Calculated properties

O(2×2)/Ru(0001) surface with hcp-site O at 1/4 ML coverage, O atom (in C9H9O3Ru; bonded to C) of the adsorbed product of the step Ru(dmbd)(CO)3 → C9H9O3Ru* + H* (Ru(dmbd)(CO)3 dissociates at a C-H bond of one of the diene's methyls; dmbd = 2,3-dimethylbutadiene), adsorbed at a surface density of 0.99 × 10¹⁴ per cm² by PBEsol ΔSCF on r2SCAN+rVV10 geometries (remark: not checked against measurements; the product may have lower forms) → O 1s core-electron binding energy shift (ΔCEBE) relative to O attached to C in an isolated Ru(dmbd)(CO)3 molecule, after adding the adsorbate-free slab's work function -0.74 eV
GaN/SiO2 heterostructure formed on the polar surfaces of GaN, Ga atom (bonded to 3 N at 1.93 to 1.95 Å; 1.9 Å from the defect's centre; 5.9 Å into the GaN from the interface at the Ga face (0001) of GaN) at an N vacancy (charge +1; 5.9 Å into the GaN from the interface at the N face (000-1) of GaN) in a stack by HSE06 ΔSCF (remark: atoms' shifts narrowly missed their lab check; one small model of the interface) → Ga 2p core-level shift relative to the mean binding energy inside defect-free GaN 0.64 eV
SiO2(101) surface (α-cristobalite) bearing 4.9 OH/nm² as single silanols, reaction O-H* + HfCl4 → O-HfCl3* + HCl (first ligand exchange), A = 1.63 nm² per surface cell by r2SCAN+rVV10 (remark: not checked against measurements) → binding energy before reaction (negative if bound) -1.19 eV, energy of the separated products relative to the separated reactants -0.65 eV
amorphous multicomponent oxide with In, Ga and Zn cations in a mole ratio of 2:2:1, In atom (bonded to 6 O at 2.10 to 2.29 Å), non-defective cell, melt-quench realization 1 by r²SCAN (remark: such values missed their lab check, which had only other elements; a learned potential made the glass) → indium-115 quadrupolar coupling C_Q -222 MHz, electric-field-gradient (EFG) asymmetry η 0.23
surface dissociation step RhCl3* + * → RhCl2* + Cl* on Al/Rh-terminated RhAl(110) by RPBE//rev-vdW-DF2 (remark: it probably has a faster way to split) → energy barrier for the surface reaction from the adsorbed initial state 0.05 eV, apparent activation energy relative to the gas-phase reactant -2.96 eV
monoclinic ZrO2, Cd-for-Zr substitution by r2SCAN with HSE06 band edges + a polaron self-interaction correction (remark: a charge may not be stable) → no-phonon line energy for electron trapping by the defect in charge state -1 4.02 eV, dFC (electron capture, initial charge state -1) 1.01 eV, average vibrational quantum for electron capture by a centre of charge -1 53 meV, lower bound on the HR factor for electron capture at charge -1 18.9, classical energy barrier to non-radiative electron capture by the defect in charge state -1 2.26 eV, free-to-bound emission linewidth at room temperature (electron capture in charge state -1) 0.62 eV
amorphous InGaZnO4 (cooled at 270 K/ps), O atom (bonded to 1 In, 1 Ga and 1 Zn; 3.16 Å from the defect) at interstitial H (charge -1; as H on metal; nearest metals Zn at 1.6 Å, Ga at 2.4 Å, Ga at 2.6 Å, Zn at 3.3 Å and Zn at 3.4 Å) by r²SCAN (remark: not checked against measurements; a learned potential made the glass; usually not the lowest form at this charge; includes a lasting rearrangement of the glass; without the cell's charged background, about 0.2 eV higher per unit of positive charge; with the core hole its sign may differ) → initial-state O 1s core-level shift (CLS) from the mean O binding energy in the defect-free film -0.45 eV, initial-state oxygen 1s core-electron binding energy minus that of the same atom without the defect 0.21 eV
isolated Mg⁰–Tl⁰ atom pair, zero of energy at infinitely separated atoms, lowest electronic state obtained by scalar-relativistic Hartree-Fock (remark: not checked against measurements) → interaction energy at a separation of 0.6 Å 817.9 eV, interaction energy at a separation of 0.7 Å 490.0 eV, interaction energy at a separation of 0.8 Å 309.8 eV
fluorinated wurtzite-type ZnO(10-10) (restructured, F-bearing) after a surface HF uptake of 4.5 molecules/nm², surface area of 1.34 nm² per cell by r2SCAN+rVV10 (remark: a rebuilt layer, which a real surface needn't reach; from a provisional projection) → mean ICOHP for F-Zn pairs where the added F binds to 2 Zn -1.62 eV, average F–Zn ICOBI of added F atoms coordinated to 2 Zn 0.18
dissociation of adsorbed BH3 into adsorbed BH2 and H on Cl-precovered Mo(110) (5.3 Cl atoms per nm²), in-plane cell area 1.12 nm² by RPBE//rev-vdW-DF2 → energy barrier for the surface reaction from the adsorbed initial state 0.19 eV, ΔEa,app (covered − clean), with gas-phase reference states 0.55 eV
AlAs(110) surface without adsorbates, reaction PH3(g) → PH2* + H* (dissociative adsorption; PH2 goes to the Al atom and H to the As atom) at two bonded surface atoms (bare Al and bare As), A = 1.36 nm² per surface cell by rev-vdW-DF2//r2SCAN+rVV10 (remark: r2SCAN+rVV10 missed its lab check on barriers) → activation energy from the adsorbed state 1.33 eV, transition state energy with respect to the isolated reactants 0.45 eV, activation energy of the reverse reaction 1.00 eV
adsorbed (CH3)3CN on the Si-terminated (112) surface of tetragonal WSi2, in-plane cell area 1.24 nm² by RPBE//rev-vdW-DF2 (remark: not checked against measurements) → mean formation energy per adsorbate at 0.8 per nm², referenced to CH4(g), NH3(g) and H2(g) 3.66 eV, mean formation energy per adsorbate at 1.6 per nm², referenced to CH4(g), NH3(g) and H2(g) 3.74 eV, mean formation energy per adsorbate at 2.4 per nm², referenced to CH4(g), NH3(g) and H2(g) 3.96 eV, mean formation energy per adsorbate at 3.2 per nm², referenced to CH4(g), NH3(g) and H2(g) 4.10 eV, mean formation energy per adsorbate at 4.0 per nm², referenced to CH4(g), NH3(g) and H2(g) 4.74 eV